Computed values

Q: What does r²SCAN give for Au1 Pt5 Zn6 in #65?
A: The interband ε2 (0.5 eV) is 16, the interband ε2 (0.75 eV) is 13, the interband ε2 (1 eV) is 14, the interband ε2 (1.25 eV) is 16, the interband ε2 (1.5 eV) is 14 and the interband ε2 (2 eV) is 12.

Q: What does r²SCAN give for Au3 Ba2 Ge4 Pt1 in #115?
A: The interband ε2 (0.5 eV) is 51, the interband ε2 (0.75 eV) is 25, the interband ε2 (1 eV) is 32, the interband ε2 (1.25 eV) is 23, the interband ε2 (1.5 eV) is 16 and the interband ε2 (2 eV) is 15.

Q: What does r²SCAN+U give for Ba2 Np1 O6 Ru1 in #225?
A: The interband ε2 (0.5 eV) is 27, the interband ε2 (0.75 eV) is 3.2, the interband ε2 (1 eV) is 3.3, the interband ε2 (1.25 eV) is 5.3, the interband ε2 (1.5 eV) is 5.6 and the interband ε2 (2 eV) is 0.33.

Task: estimate the r²SCAN result for Fe2 Nb1 Ti1 in #123.
Answer: interband ε2 (0.5 eV) 39, interband ε2 (0.75 eV) 28, interband ε2 (1 eV) 28, interband ε2 (1.25 eV) 34, interband ε2 (1.5 eV) 32 and interband ε2 (2 eV) 21

Task: estimate the r²SCAN result for Co1 Ni2 Rh1 Sc4 in #166.
Answer: interband ε2 (3 eV) 10 and interband ε2 (5 eV) 10

Q: What does r²SCAN give for Au2 La1 Pd4 in #139?
A: The interband ε2 (0.5 eV) is 53, the interband ε2 (0.75 eV) is 42, the interband ε2 (1 eV) is 37, the interband ε2 (1.25 eV) is 32, the interband ε2 (1.5 eV) is 25 and the interband ε2 (2 eV) is 18.

Task: estimate the r²SCAN result for B2 Ru3 Sm1 in #191.
Answer: interband ε2 (3 eV) 16 and interband ε2 (5 eV) 7.1

Q: What does r²SCAN give for Au1 Ga1 Mg4 in #166?
A: The interband ε2 (0.5 eV) is 96, the interband ε2 (0.75 eV) is 57, the interband ε2 (1 eV) is 38, the interband ε2 (1.25 eV) is 21, the interband ε2 (1.5 eV) is 14 and the interband ε2 (2 eV) is 5.9.

Task: estimate the r²SCAN result for As4 Ba2 Ni3 in #69.
Answer: interband ε2 (0.5 eV) 4.2, interband ε2 (0.75 eV) 2.2, interband ε2 (1 eV) 2.4, interband ε2 (1.25 eV) 3.9, interband ε2 (1.5 eV) 8.7 and interband ε2 (2 eV) 13

Q: What does r²SCAN+rVV10 give for Ba1 Rh2 Sb1 in #166?
A: The interband ε2 (0.5 eV) is 20, the interband ε2 (0.75 eV) is 20, the interband ε2 (1 eV) is 28, the interband ε2 (1.25 eV) is 17, the interband ε2 (1.5 eV) is 15 and the interband ε2 (2 eV) is 12.

Q: What does r²SCAN give for Ag1 In3 Sn1 in #69?
A: The interband ε2 (0.5 eV) is 207, the interband ε2 (0.75 eV) is 120, the interband ε2 (1 eV) is 79, the interband ε2 (1.25 eV) is 52, the interband ε2 (1.5 eV) is 36 and the interband ε2 (2 eV) is 17.

Task: estimate the r²SCAN result for Ta5B2P in I4/mcm.
Answer: interband ε2 (3 eV) 16 and interband ε2 (5 eV) 11

Task: estimate the r²SCAN result for Y3Ni2In3 in P-62m.
Answer: interband ε2 (3 eV) 12 and interband ε2 (5 eV) 6.5

Task: estimate the r²SCAN result for Mg1 Ru1 Sb1 in #129.
Answer: interband ε2 (0.5 eV) 4.7, interband ε2 (0.75 eV) 2.9, interband ε2 (1 eV) 6.1, interband ε2 (1.25 eV) 17, interband ε2 (1.5 eV) 14 and interband ε2 (2 eV) 13

Q: What does r²SCAN+rVV10 give for Ni1 Pd1 Te6 in #148?
A: The interband ε2 (3 eV) is 10 and the interband ε2 (5 eV) is 3.2.

Task: estimate the r²SCAN+rVV10 result for Ge2 La5 P2 in #64.
Answer: interband ε2 (0.5 eV) 46, interband ε2 (0.75 eV) 24, interband ε2 (1 eV) 16, interband ε2 (1.25 eV) 14, interband ε2 (1.5 eV) 12 and interband ε2 (2 eV) 12